Computed values

Crystal & System & Method & Result \\
\hline
ZrSeTe & two-dimensional (2D) nanosheet & DFT-r2SCAN & ionization potential 5.1 eV \\
In6TeSSe4 & two-dimensional (2D) nanosheet, in-plane uniaxial ε = +0.8%, ⊥ shortest lattice translation & DFT-r2SCAN & ΔE vs. the undeformed cell 0.346 meV atom⁻¹; in-plane uniaxial stress (+ tensile, − compressive) 0.414 N/m \\